Crystal & Symmetry & Functional & Remark & E_f [eV per atom] \\
\hline
tetragonal FeTl3 & P4_2/mnm, no. 136 & GGA-PBEsol & - & 0.28 \\
cubic ZnPd2Ag & Fm-3m, no. 225 & r²SCAN & - & -0.33 \\
cubic SrTaO3 & - & r²SCAN & - & -3.12 \\
rhombohedral Cd5Pb2S6Se & R3m, no. 160 & PET-OMat-S+D3(BJ) (machine-learned potential) & - & -0.56 \\
orthorhombic Rb2CsNbO4 & Aem2, no. 39 & vdW-DF2 & doubtful: it includes the strain energy of another functional's geometry & -2.48 \\
Sr2SOCl2 & C2 & DFT-LDA & - & -2.45 \\
tetragonal TaHf7 & I4/mmm, no. 139 & GGA-PBEsol & doubtful: the cells may differ in a second way, such as a distortion that only some of them made, so their differences needn't come from the stated change & 0.14 \\
KLaBr4 & P4/mmm & PET-MAD-S 1.6 (machine-learned potential) & - & -2.31 \\
monoclinic SnTiBr6 & C2/m, no. 12 & PET-OMat-S+D3(BJ) (machine-learned potential) & - & -1.26 \\
orthorhombic In4Sb3Se & Cmmm, no. 65 & BEEF-vdW & - & -0.08 \\
tetragonal Pb2CdSSe2 & I4mm, no. 107 & r²SCAN & - & -0.65 \\
trigonal CsRbZnFeH6 & P3m1, no. 156 & HSE & - & -0.19 \\
Ca2ZnWO6 & I4/m & rSCAN & doubtful: it includes the strain energy of another functional's geometry & -2.68 \\
RuIrCo & P3m1 & RPA@PBEsol & doubtful: it includes the strain energy of another functional's geometry & 0.02 \\
Ag12InSn2 & I4/m & r²SCAN & - & 0.00 \\
orthorhombic ordered Ta3Al0.5Ga0.5 & Amm2, no. 38 & LAK & doubtful: it includes the strain energy of another functional's geometry & -0.18 \\